Relaxed structures from a DFT study of a Ge dangling bond (backed by two Si and one Ge) near the interface of SiO2 on relaxed Si0.5Ge0.5(001)

They can include metastable forms and reference structures, such as a clean host or a free molecule. Learned potentials proposed many of the starting structures, and made any amorphous part.

A reaction's end (Ge47H5O72Si89, charge +1), relaxed in r2SCAN:
213
Lattice="11.1006 0 0 0 11.1006 0 0.0499 0.6202 30.3851" pbc="T T T"
O 10.427 5.55 0.099
H 2.963 9.947 0.166
O 10.986 0.363 0.324
O 5.393 9.193 0.414
O 3.439 10.777 0.412
Ge 6.632 1.224 0.549
Ge 1.635 7.318 0.492
Si 4.682 4.811 0.681
Si 6.623 6.301 0.726
Si 0.962 1.5 0.802
Si 9.925 10.298 0.796
Si 9.52 4.458 0.893
Si 5.874 8.295 1.726
Ge 5.601 2.979 1.929
Si 2.853 5.761 1.879
Ge 0.071 8.58 1.935
Si 8.232 0.179 2.044
Si 2.628 0.358 1.974
Ge 10.974 3.058 2.105
Si 8.196 5.652 2.318
Ge 4.236 7.197 3.233
Ge 4.164 1.595 3.317
Si 1.46 4.395 3.307
Si 6.991 9.747 3.303
Ge 9.724 7.171 3.367
Si 1.484 9.875 3.356
Ge 9.594 1.591 3.458
Si 6.938 4.184 3.561
Ge 0.01 0.144 4.727
Si 2.777 2.997 4.713
Ge 0.038 5.72 4.729
Ge 5.508 5.689 4.747
Si 2.862 8.53 4.719
Ge 5.551 11.169 4.667
Si 8.371 8.528 4.777
Si 8.323 2.928 4.933
Ge 1.429 1.573 6.109
Si 4.115 4.336 6.147
Ge 1.46 7.127 6.11
Ge 6.99 7.086 6.118
Si 4.16 9.884 6.132
Ge 6.936 1.466 6.17
Si 9.735 4.353 6.165
Si 9.718 9.883 6.154
Ge 0.035 2.977 7.532
Ge 5.545 2.955 7.517
Si 2.765 5.693 7.524
Si 8.346 5.693 7.527
Ge 0.04 8.526 7.527
Ge 5.581 8.525 7.506
Si 2.79 11.247 7.503
Si 8.345 11.211 7.545
Ge 9.711 1.545 8.904
Ge 4.134 1.55 8.918
Si 1.428 4.335 8.923
Si 6.988 4.314 8.901
Ge 4.153 7.103 8.886
Ge 9.7 7.106 8.912
Si 1.447 9.89 8.917
Si 6.981 9.87 8.92
Si 2.792 2.98 10.296
Si 8.358 2.957 10.283
Ge 5.561 5.683 10.275
Ge 11.098 5.67 10.302
Si 2.804 8.509 10.291
Si 8.324 8.514 10.29
Ge 0.033 11.245 10.313
Ge 5.58 11.248 10.303
Ge 1.45 1.589 11.71
Ge 7.007 1.578 11.702
Si 4.151 4.334 11.675
Si 9.696 4.3 11.694
Ge 1.437 7.071 11.673
Ge 6.963 7.101 11.681
Si 4.171 9.872 11.67
Si 9.685 9.87 11.652
Si 8.313 5.664 13.038
Ge 11.071 8.475 13
Si 2.846 11.257 13.04
Ge 0.031 2.997 13.125
Ge 5.601 3.043 13.07
Si 2.774 5.64 13.087
Ge 5.54 8.502 13.091
Si 8.37 11.236 13.066
Si 1.391 9.878 14.277
Ge 4.257 1.574 14.433
Ge 9.708 6.994 14.418
Si 7.026 9.84 14.423
Ge 9.704 1.57 14.484
Si 6.94 4.444 14.521
Ge 4.075 7.082 14.474
Si 1.455 4.314 14.575
Si 2.626 8.514 15.731
Si 8.323 3.032 15.811
Si 8.384 8.454 15.773
Ge 0.079 11.208 15.78
Ge 5.711 11.236 15.821
Si 2.825 2.859 15.905
Ge 0.053 5.734 15.973
Ge 5.514 5.833 15.97
Ge 3.748 10.245 16.872
Si 2.007 0.838 16.98
Si 10.189 9.395 16.956
Si 0.837 7.75 17.096
Si 7.134 1.557 17.159
Ge 9.821 4.152 17.337
Si 4.222 4.255 17.255
Si 6.954 7.311 17.277
H 10.814 3.08 17.807
O 8.37 0.908 18.056
O 7.634 6.189 18.231
O 6.38 8.454 18.32
H 3.939 9.861 18.332
Si 5.495 2.626 18.42
O 3.275 5.069 18.372
O 9.787 9.819 18.502
O 1.824 0.732 18.641
O 1.06 7.653 18.744
O 4.324 1.545 18.823
Si 8.803 5.457 19.07
Si 8.907 10.989 19.19
O 0.873 5.187 19.533
Si 2.885 1.542 19.562
O 2.22 2.995 19.623
Si 2.356 4.576 19.617
O 9.833 6.606 19.598
O 6.167 3.104 19.818
Si 0.332 6.686 19.821
Si 6.549 9.091 19.802
O 7.58 10.33 19.851
O 9.851 0.661 20.276
O 5.103 9.61 20.347
O 8.111 4.769 20.373
Si 6.672 4.209 20.866
O 5.554 5.377 20.916
O 7.072 7.968 20.87
O 2.967 4.988 21.047
O 3.152 1.016 21.051
O 3.874 7.41 21.096
O 0.67 7.14 21.329
Si 4.178 5.894 21.569
Si 4.308 8.892 21.572
Si 10.399 11.384 21.758
O 3.013 9.719 22.045
O 9.9 9.866 21.977
O 0.897 11.393 22.041
Si 2.496 11.247 22.231
O 6.824 3.473 22.285
Si 6.834 7.947 22.475
O 9.715 1.257 22.842
O 5.407 8.686 22.771
Si 0.533 6.9 22.916
O 6.853 6.435 23.033
O 4.188 5.786 23.187
O 11.024 5.452 23.289
O 7.991 8.69 23.281
Si 9.53 9.102 23.339
O 1.957 7.077 23.646
O 10.597 7.939 23.562
O 3.033 0.649 23.675
Si 6.504 3.051 23.804
O 5.086 2.297 23.931
O 9.672 3.487 24.118
Si 9.206 1.968 24.189
O 7.596 1.961 24.284
Si 3.196 6.329 24.346
Si 10.075 4.974 24.504
Si 7.158 5.914 24.539
O 9.606 10.044 24.616
Si 3.983 1.431 24.724
O 6.559 4.413 24.701
O 8.759 5.887 24.716
O 2.722 5.07 25.23
O 3.94 7.395 25.303
O 9.798 1.302 25.548
O 3.059 2.476 25.532
O 6.523 6.969 25.605
Si 10.155 10.86 25.848
O 4.668 11.536 25.83
O 10.873 4.988 25.907
O 0.662 10.674 26.007
Si 3.136 3.907 26.255
Si 5.186 7.568 26.315
O 5.254 9.131 26.758
O 4.586 4.18 26.916
Si 4.495 10.524 27.083
O 9.473 10.28 27.204
O 2.91 10.298 27.343
Si 1.434 10.921 27.405
O 2.143 3.884 27.509
Si 10.607 5.009 27.487
O 1.382 1.392 27.719
O 4.961 6.694 27.664
O 9.104 5.524 27.821
O 10.819 3.522 28.139
Si 5.141 5.138 28.086
O 0.555 6.066 28.151
Si 1.2 2.871 28.308
O 6.686 4.691 28.261
O 5.033 11.138 28.524
Si 10.145 9.718 28.558
O 0.617 10.164 28.587
O 10.173 8.12 28.728
Si 7.964 5.378 28.952
Si 0.132 7.055 29.36
O 4.388 4.965 29.516
H 7.327 2.295 29.631
O 7.448 6.785 29.627
O 9.321 10.349 29.795
O 1.648 2.821 29.861
O 8.563 4.426 30.144
Si 5.151 11.254 30.14
H 2.73 8.941 30.326

A reaction's end (Ge47H5O72Si89, charge +1), relaxed in r2SCAN:
213
Lattice="11.1006 0 0 0 11.1006 0 0.0499 0.6202 30.3851" pbc="T T T"
O 10.438 5.539 0.107
O 5.564 9.121 0.21
O 10.987 0.34 0.317
Ge 6.685 1.209 0.528
Ge 1.681 7.316 0.474
O 3.667 10.764 0.599
Si 4.684 4.763 0.707
Si 1.02 1.429 0.781
Si 6.641 6.228 0.779
Si 9.949 10.264 0.8
Si 9.551 4.43 0.894
Si 5.902 8.215 1.818
Si 2.737 0.272 1.871
Ge 5.617 2.929 1.939
Si 2.841 5.73 1.87
Ge 0.113 8.558 1.928
Si 8.261 0.165 2.038
Ge 11.018 3.008 2.08
Si 8.239 5.614 2.35
Ge 4.2 7.162 3.246
Ge 4.125 1.582 3.314
Si 1.458 4.373 3.311
Si 6.988 9.771 3.305
Si 1.521 9.883 3.326
Ge 9.745 7.175 3.362
Ge 9.618 1.579 3.455
Si 6.944 4.155 3.564
Ge 0.037 0.124 4.71
Si 2.786 2.993 4.72
Ge 0.041 5.71 4.728
Si 2.854 8.532 4.723
Ge 5.534 11.183 4.667
Ge 5.526 5.671 4.753
Si 8.373 8.519 4.769
Si 8.338 2.909 4.934
Ge 1.434 1.563 6.106
Ge 1.465 7.115 6.11
Ge 6.997 7.083 6.118
Si 4.167 9.875 6.133
Si 9.727 9.884 6.141
Ge 6.945 1.454 6.171
Si 4.114 4.331 6.152
Si 9.741 4.344 6.165
Ge 5.553 2.949 7.515
Ge 0.042 2.967 7.53
Si 2.771 5.69 7.53
Si 8.352 5.685 7.526
Ge 0.04 8.519 7.521
Ge 5.586 8.518 7.509
Si 2.793 11.24 7.501
Si 8.353 11.202 7.543
Ge 4.138 1.545 8.915
Ge 9.714 1.54 8.904
Si 1.431 4.328 8.923
Si 6.991 4.31 8.9
Ge 4.156 7.101 8.89
Ge 9.704 7.101 8.911
Si 1.448 9.884 8.914
Si 6.988 9.864 8.919
Si 2.796 2.974 10.296
Si 8.361 2.953 10.282
Ge 5.564 5.679 10.277
Ge 11.102 5.665 10.301
Si 2.805 8.507 10.291
Si 8.328 8.508 10.291
Ge 0.036 11.241 10.312
Ge 5.584 11.244 10.301
Ge 1.452 1.585 11.709
Ge 7.008 1.575 11.701
Si 4.153 4.33 11.676
Si 9.697 4.298 11.695
Ge 1.438 7.068 11.672
Ge 6.965 7.098 11.682
Si 4.173 9.871 11.669
Si 9.688 9.867 11.652
Si 8.315 5.662 13.04
Ge 11.072 8.472 13.001
Si 2.847 11.255 13.041
Ge 0.032 2.995 13.125
Ge 5.603 3.04 13.07
Si 2.774 5.638 13.086
Ge 5.54 8.5 13.091
Si 8.37 11.234 13.065
Si 1.391 9.876 14.277
Ge 4.257 1.575 14.434
Ge 9.708 6.994 14.42
Si 7.025 9.841 14.423
Ge 9.703 1.569 14.483
Si 6.939 4.442 14.522
Ge 4.073 7.081 14.473
Si 1.454 4.314 14.575
Si 2.624 8.513 15.733
Si 8.322 3.031 15.813
Si 8.383 8.456 15.773
Ge 0.077 11.206 15.779
Ge 5.71 11.236 15.822
Si 2.823 2.86 15.905
Ge 0.054 5.735 15.975
Ge 5.51 5.832 15.969
Ge 3.745 10.246 16.872
Si 2.004 0.838 16.978
Si 10.187 9.397 16.961
Si 0.836 7.751 17.101
Si 7.128 1.559 17.161
Ge 9.819 4.153 17.338
Si 4.216 4.259 17.258
Si 6.948 7.313 17.271
H 10.81 3.082 17.814
O 8.36 0.909 18.063
O 7.631 6.194 18.227
O 6.369 8.455 18.313
H 3.934 9.864 18.332
Si 5.489 2.63 18.422
O 3.269 5.071 18.378
O 9.786 9.825 18.505
O 1.818 0.733 18.638
O 1.058 7.656 18.749
O 4.317 1.55 18.824
Si 8.799 5.462 19.067
Si 8.899 10.989 19.196
O 0.867 5.192 19.544
Si 2.878 1.545 19.561
O 2.208 2.996 19.624
Si 2.348 4.577 19.623
O 9.827 6.612 19.597
O 6.159 3.107 19.822
Si 0.326 6.692 19.826
Si 6.537 9.087 19.797
O 7.574 10.321 19.852
O 9.834 0.665 20.286
O 5.092 9.609 20.343
O 8.103 4.777 20.37
Si 6.667 4.215 20.866
O 5.543 5.378 20.923
O 7.052 7.958 20.862
O 3.145 1.017 21.049
O 2.959 4.982 21.055
O 3.858 7.409 21.089
O 0.656 7.149 21.337
Si 4.166 5.897 21.572
Si 4.294 8.891 21.566
Si 10.389 11.391 21.767
O 3.002 9.721 22.042
O 9.889 9.874 21.988
O 0.888 11.397 22.037
Si 2.486 11.249 22.228
O 6.834 3.481 22.285
Si 6.817 7.94 22.467
O 5.391 8.681 22.766
O 9.717 1.263 22.858
Si 0.516 6.91 22.923
O 6.837 6.431 23.035
O 4.176 5.806 23.191
O 11.002 5.462 23.29
O 7.975 8.682 23.267
Si 9.509 9.105 23.344
O 10.585 7.95 23.575
O 3.021 0.653 23.673
O 1.94 7.085 23.656
Si 6.5 3.054 23.798
O 5.085 2.29 23.904
Si 9.202 1.968 24.208
O 9.681 3.484 24.151
O 7.591 1.969 24.29
Si 3.183 6.342 24.353
Si 10.065 4.981 24.514
Si 7.139 5.913 24.541
O 9.549 10.042 24.626
Si 3.984 1.434 24.709
O 6.536 4.413 24.701
O 8.74 5.882 24.723
O 2.718 5.078 25.234
O 3.923 7.408 25.318
O 3.078 2.486 25.526
O 9.776 1.29 25.568
O 6.504 6.971 25.608
O 4.675 11.537 25.81
O 10.871 5.021 25.911
Si 10.122 10.842 25.858
O 0.628 10.642 25.996
Si 3.138 3.915 26.255
Si 5.173 7.576 26.323
O 5.25 9.139 26.787
O 4.583 4.204 26.922
Si 4.473 10.54 27.069
O 9.448 10.255 27.217
O 2.892 10.301 27.293
Si 1.413 10.912 27.385
O 2.137 3.874 27.5
Si 10.612 5.022 27.492
O 1.347 1.388 27.669
O 4.961 6.714 27.685
O 9.11 5.547 27.832
O 10.81 3.526 28.128
Si 5.143 5.151 28.097
O 0.571 6.06 28.163
Si 1.186 2.858 28.287
O 6.692 4.715 28.262
O 4.999 11.162 28.514
Si 10.145 9.699 28.564
O 0.609 10.16 28.576
O 10.185 8.103 28.741
Si 7.971 5.392 28.96
Si 0.156 7.047 29.377
O 4.398 4.963 29.527
H 7.414 2.308 29.64
O 7.438 6.795 29.654
O 1.653 2.784 29.831
O 9.316 10.319 29.806
H 6.005 9.24 29.863
O 8.564 4.436 30.147
Si 5.089 11.351 30.131
H 2.775 8.929 30.347

A reaction's end (Ge47H5O72Si89, charge +1), relaxed in r2SCAN:
213
Lattice="11.1006 0 0 0 11.1006 0 0.0499 0.6202 30.3851" pbc="T T T"
O 10.44 5.58 0.129
O 10.964 0.364 0.314
O 5.322 9.183 0.42
O 3.52 10.971 0.437
Ge 6.637 1.166 0.522
Si 4.716 4.772 0.685
Si 6.621 6.311 0.722
Ge 1.411 7.096 0.663
Si 0.964 1.485 0.796
Si 9.914 10.303 0.798
Si 9.518 4.457 0.913
Si 5.861 8.311 1.71
Si 2.713 0.343 1.824
Ge 5.63 2.931 1.924
Si 2.91 5.699 1.941
Si 8.228 0.18 2.048
Ge 0.045 8.625 2.013
Ge 10.974 3.044 2.105
Si 8.184 5.654 2.321
Ge 4.129 1.593 3.3
Si 1.438 4.371 3.343
Ge 4.255 7.211 3.252
Si 6.981 9.752 3.302
Si 1.56 9.919 3.323
Ge 9.703 7.157 3.405
Ge 9.597 1.58 3.464
Si 6.935 4.168 3.555
Ge 0.037 0.135 4.707
Si 2.793 2.988 4.729
Si 2.863 8.539 4.722
Ge 5.536 11.186 4.653
Ge 0.037 5.72 4.754
Ge 5.515 5.675 4.752
Si 8.354 8.54 4.791
Si 8.325 2.923 4.934
Ge 1.43 1.567 6.113
Ge 1.467 7.135 6.116
Ge 6.987 7.082 6.126
Si 4.168 9.888 6.133
Si 9.73 9.891 6.145
Ge 6.933 1.463 6.167
Si 4.114 4.338 6.158
Si 9.73 4.344 6.177
Ge 0.039 2.971 7.537
Ge 5.548 2.953 7.52
Si 2.768 5.698 7.531
Si 8.345 5.69 7.534
Ge 0.039 8.529 7.529
Ge 5.581 8.526 7.512
Si 2.793 11.245 7.506
Si 8.35 11.213 7.539
Ge 4.136 1.549 8.921
Ge 9.71 1.543 8.908
Si 1.43 4.335 8.925
Si 6.987 4.311 8.906
Ge 4.154 7.106 8.894
Ge 9.701 7.106 8.914
Si 1.447 9.89 8.921
Si 6.989 9.871 8.918
Si 2.794 2.979 10.298
Si 8.359 2.956 10.287
Ge 5.562 5.683 10.28
Ge 11.099 5.669 10.304
Si 2.804 8.511 10.296
Si 8.326 8.514 10.292
Ge 0.034 11.245 10.316
Ge 5.584 11.247 10.303
Ge 1.451 1.589 11.712
Ge 7.008 1.576 11.706
Si 4.152 4.333 11.68
Si 9.697 4.299 11.697
Ge 1.437 7.07 11.676
Ge 6.965 7.101 11.683
Si 4.174 9.873 11.672
Si 9.687 9.869 11.656
Si 8.314 5.663 13.04
Ge 11.072 8.474 13.004
Si 2.847 11.258 13.041
Ge 0.031 2.997 13.128
Ge 5.602 3.042 13.073
Si 2.774 5.639 13.091
Ge 5.54 8.501 13.093
Si 8.37 11.235 13.07
Si 1.393 9.878 14.278
Ge 4.257 1.574 14.436
Ge 9.708 6.991 14.42
Si 7.025 9.838 14.425
Ge 9.704 1.57 14.487
Si 6.94 4.444 14.524
Ge 4.076 7.081 14.476
Si 1.455 4.312 14.578
Si 2.627 8.514 15.732
Si 8.323 3.032 15.816
Si 8.382 8.45 15.774
Ge 0.08 11.207 15.782
Ge 5.71 11.233 15.822
Si 2.825 2.859 15.909
Ge 0.053 5.732 15.976
Ge 5.513 5.831 15.974
Ge 3.747 10.245 16.876
Si 2.006 0.837 16.984
Si 10.188 9.392 16.953
Si 0.837 7.749 17.093
Si 7.131 1.555 17.159
Ge 9.82 4.152 17.343
Si 4.22 4.255 17.261
Si 6.953 7.308 17.28
H 10.813 3.08 17.814
O 8.368 0.905 18.056
O 7.633 6.187 18.237
O 6.379 8.452 18.322
H 3.938 9.861 18.335
Si 5.495 2.625 18.424
O 3.271 5.069 18.377
O 9.782 9.811 18.499
O 1.822 0.733 18.644
O 1.059 7.657 18.742
O 4.322 1.55 18.835
Si 8.803 5.458 19.078
Si 8.905 10.983 19.188
O 0.87 5.195 19.543
Si 2.88 1.545 19.569
O 2.211 2.998 19.628
Si 2.351 4.578 19.623
O 9.831 6.611 19.603
O 6.181 3.098 19.817
Si 0.33 6.696 19.823
Si 6.548 9.09 19.805
O 7.579 10.328 19.852
O 9.855 0.651 20.272
O 5.1 9.609 20.347
O 8.112 4.772 20.384
Si 6.674 4.204 20.87
O 5.549 5.366 20.916
O 7.07 7.97 20.875
O 3.143 1.019 21.058
O 2.963 4.989 21.053
O 3.882 7.407 21.106
O 0.669 7.165 21.328
Si 4.179 5.889 21.575
Si 4.308 8.893 21.575
Si 10.396 11.376 21.756
O 3.009 9.715 22.041
O 9.89 9.861 21.984
O 0.891 11.384 22.048
Si 2.492 11.242 22.235
O 6.819 3.467 22.29
Si 6.83 7.949 22.48
O 9.705 1.251 22.831
O 5.409 8.7 22.775
Si 0.533 6.913 22.912
O 6.827 6.435 23.035
O 4.186 5.777 23.192
O 11.008 5.465 23.259
O 7.995 8.671 23.293
Si 9.528 9.103 23.352
O 1.957 7.069 23.646
O 10.611 7.954 23.58
O 3.032 0.636 23.681
Si 6.497 3.044 23.809
O 5.085 2.282 23.938
O 9.662 3.49 24.08
Si 9.203 1.971 24.176
O 7.595 1.959 24.291
Si 3.194 6.323 24.35
Si 10.058 4.977 24.467
Si 7.141 5.911 24.537
O 9.591 10.05 24.628
Si 3.981 1.415 24.733
O 6.547 4.408 24.703
O 8.745 5.887 24.696
O 2.717 5.065 25.235
O 3.937 7.389 25.307
O 9.816 1.318 25.532
O 3.052 2.467 25.528
O 6.517 6.961 25.614
Si 10.157 10.875 25.847
O 4.66 11.527 25.843
O 10.856 4.985 25.871
O 0.659 10.668 26.012
Si 3.124 3.895 26.255
Si 5.181 7.566 26.322
O 5.255 9.125 26.771
O 4.569 4.169 26.928
Si 4.495 10.522 27.109
O 9.473 10.319 27.215
O 2.905 10.259 27.332
Si 10.575 4.967 27.445
Si 1.44 10.898 27.411
O 2.114 3.867 27.495
O 1.379 1.363 27.743
O 4.95 6.685 27.669
O 9.086 5.512 27.803
O 10.782 3.477 28.077
Si 5.127 5.129 28.093
O 0.527 6.016 28.131
Si 1.172 2.853 28.295
O 6.671 4.682 28.278
Si 10.14 9.714 28.549
O 5.009 11.138 28.541
O 0.625 10.113 28.585
O 10.147 8.102 28.663
Si 7.955 5.373 28.948
Si 0.074 7.025 29.293
O 4.372 4.962 29.522
O 7.453 6.784 29.623
H 7.405 2.298 29.666
H 2.551 9.083 29.826
O 9.331 10.301 29.811
O 1.581 2.863 29.852
O 8.595 4.441 30.132
Si 5.043 11.271 30.176
H 3.106 8.917 30.326

A reaction's end (Ge47H5O72Si89, charge +1), relaxed in r2SCAN:
213
Lattice="11.1006 0 0 0 11.1006 0 0.0499 0.6202 30.3851" pbc="T T T"
O 10.398 5.55 0.124
O 10.99 0.311 0.312
O 5.36 9.189 0.416
O 3.511 10.955 0.415
Ge 6.635 1.176 0.532
Ge 1.647 7.309 0.538
Si 4.705 4.787 0.697
Si 6.615 6.312 0.738
Si 0.964 1.465 0.797
Si 9.496 4.438 0.909
Si 9.926 10.284 0.872
Si 5.856 8.31 1.72
Si 2.717 0.328 1.82
Ge 5.621 2.941 1.93
Si 2.885 5.746 1.903
Ge 0.078 8.565 1.988
Si 8.222 0.189 2.067
Ge 10.969 3.034 2.092
Si 8.181 5.644 2.328
Ge 4.128 1.586 3.296
Si 1.449 4.385 3.302
Ge 4.251 7.199 3.25
Si 6.98 9.746 3.31
Si 1.544 9.907 3.312
Ge 9.71 7.154 3.384
Ge 9.605 1.582 3.474
Si 6.929 4.168 3.565
Ge 0.042 0.129 4.71
Si 2.785 2.995 4.706
Ge 0.037 5.711 4.734
Si 2.862 8.538 4.712
Ge 5.535 11.183 4.655
Ge 5.511 5.678 4.756
Si 8.364 8.527 4.782
Si 8.327 2.925 4.937
Ge 1.434 1.572 6.103
Si 4.109 4.333 6.149
Ge 1.464 7.128 6.102
Ge 6.99 7.082 6.124
Si 4.164 9.885 6.13
Si 9.73 9.884 6.142
Ge 6.934 1.46 6.165
Si 9.736 4.347 6.172
Ge 0.04 2.97 7.531
Ge 5.546 2.952 7.514
Si 2.766 5.695 7.523
Si 8.348 5.69 7.531
Ge 0.042 8.523 7.522
Ge 5.582 8.525 7.507
Si 2.793 11.247 7.5
Si 8.35 11.209 7.535
Ge 4.137 1.548 8.917
Ge 9.712 1.542 8.902
Si 1.429 4.334 8.921
Si 6.987 4.311 8.9
Ge 4.153 7.104 8.886
Ge 9.704 7.105 8.911
Si 1.449 9.889 8.912
Si 6.987 9.869 8.915
Si 2.796 2.979 10.293
Si 8.36 2.955 10.281
Ge 5.562 5.682 10.274
Ge 11.101 5.668 10.301
Si 2.806 8.509 10.29
Si 8.327 8.513 10.288
Ge 0.035 11.243 10.31
Ge 5.585 11.246 10.3
Ge 1.452 1.588 11.706
Ge 7.009 1.576 11.7
Si 4.153 4.333 11.675
Si 9.697 4.299 11.693
Ge 1.439 7.07 11.671
Ge 6.965 7.1 11.678
Si 4.175 9.872 11.668
Si 9.688 9.869 11.651
Si 8.314 5.663 13.037
Ge 11.074 8.475 12.998
Si 2.849 11.257 13.037
Ge 0.033 2.997 13.123
Ge 5.603 3.042 13.068
Si 2.775 5.64 13.085
Ge 5.542 8.501 13.088
Si 8.371 11.235 13.066
Si 1.393 9.879 14.274
Ge 4.259 1.575 14.433
Ge 9.71 6.995 14.416
Si 7.028 9.839 14.422
Ge 9.706 1.57 14.482
Si 6.94 4.443 14.521
Ge 4.076 7.082 14.47
Si 1.457 4.313 14.574
Si 2.628 8.516 15.727
Si 8.323 3.03 15.812
Si 8.387 8.454 15.772
Ge 0.082 11.21 15.779
Ge 5.713 11.234 15.82
Si 2.826 2.859 15.906
Ge 0.056 5.736 15.969
Ge 5.512 5.833 15.968
Ge 3.748 10.246 16.872
Si 2.008 0.837 16.983
Si 10.192 9.398 16.956
Si 0.84 7.752 17.09
Si 7.132 1.557 17.159
Ge 9.82 4.156 17.333
Si 4.22 4.258 17.258
Si 6.953 7.312 17.269
H 10.81 3.088 17.818
O 8.363 0.914 18.074
O 7.626 6.195 18.235
O 6.378 8.461 18.31
H 3.936 9.861 18.332
Si 5.496 2.629 18.42
O 3.267 5.065 18.377
O 9.795 9.826 18.504
O 1.825 0.731 18.646
O 1.064 7.656 18.74
O 4.323 1.555 18.838
Si 8.802 5.464 19.064
Si 8.909 10.989 19.195
O 0.864 5.194 19.547
Si 2.881 1.547 19.567
O 2.204 2.995 19.635
Si 2.345 4.575 19.62
O 9.828 6.618 19.593
O 6.185 3.094 19.818
Si 0.327 6.697 19.815
Si 6.548 9.089 19.793
O 7.589 10.318 19.862
O 9.851 0.657 20.292
O 5.104 9.612 20.343
O 8.115 4.779 20.375
Si 6.679 4.208 20.858
O 5.547 5.364 20.906
O 7.059 7.955 20.858
O 3.148 1.023 21.061
O 2.957 4.988 21.052
O 3.877 7.406 21.091
O 0.657 7.168 21.325
Si 4.176 5.889 21.562
Si 4.308 8.89 21.562
Si 10.404 11.395 21.772
O 3.012 9.714 22.039
O 9.888 9.889 22.023
O 0.9 11.389 22.062
Si 2.502 11.242 22.234
O 6.838 3.479 22.285
Si 6.821 7.931 22.46
O 5.406 8.687 22.766
O 9.738 1.281 22.859
Si 0.524 6.91 22.905
O 6.823 6.422 23.024
O 4.191 5.783 23.18
O 10.98 5.47 23.255
O 7.991 8.649 23.269
Si 9.515 9.09 23.357
O 1.948 7.046 23.643
O 10.621 7.964 23.587
O 3.048 0.626 23.686
Si 6.506 3.057 23.799
O 5.095 2.288 23.919
Si 9.217 1.987 24.201
O 9.707 3.496 24.189
O 7.608 1.979 24.292
Si 3.192 6.306 24.34
Si 10.064 5.011 24.501
Si 7.129 5.915 24.533
Si 4.012 1.411 24.722
O 6.538 4.412 24.704
O 8.731 5.896 24.702
O 9.521 9.996 24.674
O 2.737 5.029 25.209
O 3.913 7.381 25.306
O 9.804 1.287 25.552
O 3.078 2.433 25.554
O 6.498 6.971 25.599
Si 10.129 10.848 25.844
O 4.718 11.527 25.824
O 10.877 5.107 25.893
O 0.639 10.606 25.978
Si 3.141 3.881 26.255
Si 5.16 7.558 26.317
O 5.236 9.12 26.765
O 4.576 4.161 26.936
Si 4.542 10.542 27.103
O 9.524 10.323 27.261
O 2.919 10.351 27.301
Si 1.478 10.994 27.279
O 2.114 3.86 27.48
Si 10.584 5.058 27.469
O 1.239 1.405 27.657
O 4.931 6.683 27.661
O 9.092 5.59 27.814
O 10.758 3.544 28.064
Si 5.134 5.132 28.098
O 6.688 4.716 28.244
O 0.569 6.041 28.187
Si 1.128 2.897 28.28
O 5.031 11.14 28.538
Si 10.073 9.673 28.605
O 0.674 10.151 28.567
O 10.24 8.104 28.713
Si 7.956 5.406 28.952
H 1.273 9.759 29.245
Si 0.164 7.01 29.415
O 4.391 4.955 29.526
O 7.443 6.809 29.63
H 7.4 2.29 29.666
O 1.564 2.81 29.819
O 9.331 10.307 29.851
O 8.562 4.437 30.121
Si 5.051 11.267 30.187
H 2.629 8.996 30.286
